Computed values

## hexagonal MoC (10-10)/rhombohedral RbErO2 (0001)
r2SCAN+rVV10 results
remark: this method failed a lab check: work of separation
work of separation: 0.59 J/m²

## interface between CrY and amorphous ZrO2
r2SCAN with HSE06 band edges results
remark: a learned potential made the glass; doubtful
hole barrier: 4.341 eV

## amorphous Lu0.8Sc0.2O1.5 on GaN
r2SCAN with hybrid band edges results
remark: a learned potential made the glass; this method failed a lab check: barrier for electrons
electron barrier: 1.215 eV

## (100)-oriented PtGe2 contact on (001)-oriented germanium, with gallium substituted for germanium at the interface, 1.55×10¹⁴ cm⁻²
r2SCAN results
remark: the Fermi level reaches a band edge; an idealized interface; this method failed its lab check
shift of the electron barrier (doped less clean): 0.00 eV

## β-Al1.5In0.5O3/β-Al0.25In0.25Ga1.5O3 on β-Al0.25In0.25Ga1.5O3(010)
a dielectric-dependent hybrid + spin-orbit coupling results
electron barrier from the first layer into the second: -0.817 eV
calculated first layer's gap: 6.008 eV
calculated second layer's gap: 4.944 eV

## tetragonal MoSi2 (001)/tetragonal Ba2ZnN2 (001)
r2SCAN+rVV10 results
remark: this method failed a lab check: work of separation
work of separation: 0.89 J/m²

## orthorhombic LaAsTe (001)/orthorhombic Sb2Se3 (101)
r2SCAN+rVV10 with HSE06 band edges results
valence offset (film less substrate): 0.92 eV
conduction offset (film less substrate): 0.04 eV

## orthorhombic V6Si5 (010)/hexagonal CdSe (11-20) stack
r2SCAN+rVV10 with HSE06 band edges results
remark: this method failed a lab check: a barrier's change between two metals on one substrate
electron barrier: 0.13 eV
hole barrier: 1.33 eV

## polar orthorhombic hafnia-structured ZrO2 (210)–TiN (001) interface
r2SCAN+rVV10 with HSE06 band edges results
electron barrier: 1.24 eV
experimental value: TiN on ZrO2: Schottky barrier for electrons 2 eV (film, in ZrO2/SrO/ZrO2 capacitor stack, approximate, internal photoemission)

## Co2Si on BP(001)
r2SCAN with HSE06 band edges results
remark: this method failed a lab check: a barrier's change between two contacts on one III–V crystal; this method failed a lab check: a barrier's change between two nitrides or other such compounds on Si or Ge
electron barrier: 1.33 eV
hole barrier: 0.61 eV

## monoclinic Y2MoO6 (100)/monoclinic YTaO4 (001)
r2SCAN+rVV10 with HSE06 band edges results
valence offset (film less substrate): 0.68 eV
conduction offset (film less substrate): -1.62 eV

## cubic RuSi (100)/rhombohedral Ga3PO7 (11-20)
r2SCAN+rVV10 with HSE06 band edges results
valence offset (film less substrate): 3.18 eV
conduction offset (film less substrate): -1.59 eV